PBEsol on rescaled r2SCAN geometries predicts that B bound to the Pd vacancy in Pd2Si in No. 189 (the lowest of the inequivalent Pd sites, B next to 2 Si and 4 Pd, including the vacancy's formation, B taken from α-rhombohedral B, removed Pd referred to the pure element) (remark: not checked against measurements; a site further from the vacancy may bind it more) has a dissolution energy neglecting zero-point vibrations of 2.77 eV.
PBEsol on r2SCAN geometries predicts that V on Si's site in NiSi2 in Fm-3m (rich limits set by the pure elements or spontaneous vacancies, ignoring other compounds) (remark: not checked against measurements) has a V impurity formation energy in the Ni-rich limit, referenced to bulk V of -0.14 eV and a V impurity formation energy in the Si-rich limit, referenced to bulk V of 0.54 eV.
RPBE on r2SCAN geometries gives magnesium interstitial in amorphous Ta75Si25 (relaxed from the largest voids, mean over sites) (remark: not checked against measurements; a learned potential made the glass) a solution energy with bulk magnesium as the reference state of 2.37 eV.
optB86b-vdW on r2SCAN geometries gives vanadium at the Ti position in CNTi2 in No. 141 (an ordered alloy) (remark: not checked against measurements) a solution energy of V relative to bulk V and bulk Ti of 1.27 eV.
optB86b-vdW on r2SCAN geometries gives Rh on Al's site in Ru2Al3 in I4/mmm (the lowest of the inequivalent sites) (remark: not checked against measurements) a solution energy of Rh relative to bulk Rh and bulk Al of 1.72 eV.
PBEsol on r2SCAN geometries gives Pd at the N position in N3Nb4 in No. 139 (the lowest of the inequivalent sites, rich limits set by the pure elements or spontaneous vacancies, ignoring other compounds) (remark: not checked against measurements) a Pd impurity formation energy in the Nb-rich limit, referenced to bulk Pd of 4.22 eV and a Pd impurity formation energy in the N-rich limit, referenced to bulk Pd of 6.94 eV.
HSE06 on r2SCAN geometries gives cobalt interstitial in amorphous Sc2O3 (charge +3, Fermi level at mid-gap, mean over cells' lowest sites) (remark: not checked against measurements; a learned potential made the glass) a solution energy relative to an isolated Co atom of -2.31 eV.
RPBE on r2SCAN geometries predicts that Os on Al's site in V2AlC in P63/mmc (remark: not checked against measurements) has a solution energy of Os relative to bulk Os and bulk Al of 0.74 eV.